formula  functional  Sc-N distance to the leaving ligand in the reactant [Å]  total Wiberg-Mayer bond order to the leaving ligand  relaxed force constant of the bond that breaks [N/m]  Bader charge on the leaving ligand in the reactant [e]  electronic dissociation energy to unrelaxed fragments [kJ/mol]
gas-phase reaction ScCl2(NHMe) → ScCl2 + NHMe  PBE0-D3(BJ)  1.935  1.10  314  -0.55  399